Computed values

DFT (r2SCAN) run on Pt3Ga2Si4(201) slab in C2/m finished: work function φ = 4.86 eV
DFT (r2SCAN) run on ScW3B4(100) slab in Amm2 finished: work function φ = 2.77 eV
DFT (r2SCAN) run on Ti2FeAl3(11-23) slab in R-3m finished: work function φ = 4.21 eV
DFT (r2SCAN) run on ZrZnIn in P63/mmc, (21-30) surface finished: work function φ = 4.40 eV
DFT (r2SCAN) run on V6Ni20ZnGa(001) slab in P2_1/m finished: work function φ = 4.78 eV
r2SCAN+U run on MnGe2O6(110) slab in P4_2/mnm finished: work function φ = 7.71 eV
DFT (r2SCAN) run on KPt3Ga2(10-11) slab in P6/mmm finished: work function φ = 4.00 eV
DFT (r2SCAN) run on Sc2Ru3Ga in Cmmm, (010) surface finished: work function φ = 3.88 eV
DFT (r2SCAN) run on CoAg6Al2(107) slab in I4/mmm finished: work function φ = 4.45 eV
DFT (r2SCAN) run on blue gold (AuIn2), (100) slab finished: work function φ = 4.35 eV
DFT (r2SCAN) run on Lu2FeIr5B2 in P4/mbm, (110) surface finished: work function φ = 4.06 eV
DFT (r2SCAN) run on lithium borocarbide (LiBC) in I4_1md, (110) slab finished: work function φ = 2.59 eV
DFT (r2SCAN) run on Sc3MgCu8(11-20) slab in P3m1 finished: work function φ = 4.11 eV
DFT (r2SCAN) run on Cu5Au4Si in Cmmm, (010) surface finished: work function φ = 4.89 eV
DFT (r2SCAN) run on KWO3(210) slab in Pm-3m finished: work function φ = 2.78 eV
DFT (r2SCAN) run on B2 TiRu(210) slab in Pm-3m finished: work function φ = 3.93 eV
DFT (r2SCAN) run on Sc2PtAs in Cmcm, (010) surface finished: work function φ = 4.43 eV
DFT (PBEsol) run on Ti9O2N8(0001) slab in R-3m finished: work function φ = 5.63 eV
DFT (r2SCAN) run on CsCl-type cobalt monosilicide(110) slab finished: work function φ = 4.86 eV [lab value: CoSi (P213): work function 4.87 eV (polycrystal)]
DFT (r2SCAN) run on orthorhombic nickel monogermanide(101) slab, spin-unpolarized finished: work function φ = 4.94 eV
DFT (r2SCAN) run on Zr2W3Os(10-11) slab in R-3m finished: work function φ = 3.02 eV
DFT (r2SCAN) run on Zr2Co5AlB2(101) slab in P4/mbm finished: work function φ = 3.76 eV
DFT (r2SCAN) run on BaCuGe(201) slab in Pnma finished: work function φ = 2.40 eV
DFT (r2SCAN) run on Ti2TaN3(130) slab in Immm finished: work function φ = 2.83 eV
DFT (r2SCAN) run on Pd2Pt3Al2(130) slab in Ibam finished: work function φ = 5.02 eV
DFT (r2SCAN) run on Ru2O5(100) slab in C2/c finished: work function φ = 6.72 eV
DFT (PBEsol) run on VW4Ge2Si(210) slab in I4/mcm finished: work function φ = 4.64 eV
DFT (r2SCAN) run on Pt5Si4(301) slab in I4/m finished: work function φ = 4.87 eV
DFT (r2SCAN) run on ZrCu4Cd(110) slab in F-43m finished: work function φ = 4.47 eV
DFT (r2SCAN) run on V3Ru(211) slab in Fm-3m finished: work function φ = 4.05 eV
DFT (r2SCAN) run on TaZnGa2(010) slab in Cmmm finished: work function φ = 4.85 eV
DFT (r2SCAN) run on NiGaSn(100) slab in P4/nmm, spin-unpolarized finished: work function φ = 4.58 eV